Calculated properties

DFT-HSE06 gives trigonal Ac₂Ti₃O₉ [P3̄m1, trigonal] a calculated least direct gap of 3.46 eV.
DFT-HSE06 predicts that GeSiSb2As2 [P3m1] has a calculated least direct gap of 0.49 eV and a calculated band gap with spin-orbit coupling of 0.00 eV.
DFT-HSE06 predicts that orthorhombic Mg₃HgO₂F₄ [Cmcm, orthorhombic] has a calculated least direct gap of 5.48 eV, a density of 4.32 g/cm³ and an energy above competing phases of -2 meV/atom.
DFT-HSE06 predicts that NaTeOF5 [P1] has a calculated least direct gap of 4.83 eV and a calculated band gap with spin-orbit coupling of 4.83 eV.
DFT-r2SCAN predicts that tetragonal AgHg₂GaS₄ [I4̄2m, tetragonal] has a calculated least direct gap of 0.53 eV.
DFT-HSE06 gives cubic RhAsSe [P2₁3, cubic] a calculated least direct gap of 1.96 eV and a calculated band gap with spin-orbit coupling of 1.51 eV.
r²SCAN+rVV10 predicts that NaCa3ZnAsSe3 [P4/nmm] has a calculated least direct gap of 0.92 eV.
r²SCAN+U predicts that orthorhombic LaVO₃ has a calculated least direct gap of 1.36 eV.
DFT-HSE06 gives Sr2MgO2Cl2 [I4/mmm] a calculated least direct gap of 5.60 eV.
DFT-HSE06 gives trigonal Mg₅Ta₄O₁₅ [P3c1, trigonal] a calculated least direct gap of 5.71 eV, a density of 6.98 g/cm³ and an energy above competing phases of 22 meV/atom.
DFT-HSE06 gives orthorhombic Li₃PSe₄ [Pmn2₁, orthorhombic] a calculated least direct gap of 2.99 eV and a calculated band gap with spin-orbit coupling of 2.87 eV.
DFT-HSE06 predicts that SrGa4Se7 [Pmn21] has a calculated least direct gap of 2.77 eV.
DFT-HSE06 gives orthorhombic Cu₂MgGeSe₄ [Pmn2₁, orthorhombic] a calculated least direct gap of 1.37 eV and a calculated band gap with spin-orbit coupling of 1.32 eV.
DFT-HSE06 gives orthorhombic LiMg₂Te₂I [Cmc2₁, orthorhombic] a calculated least direct gap of 3.60 eV and a calculated band gap with spin-orbit coupling of 3.36 eV.
DFT-HSE06 predicts that trigonal Rb₃K(TeO₃)₂ [P3̄, trigonal] has a calculated least direct gap of 5.01 eV.
DFT-HSE06 gives monoclinic Hf₂₉TiO₃₂N₁₈ [Cm, monoclinic] a calculated least direct gap of 1.58 eV and a calculated band gap with spin-orbit coupling of 1.54 eV.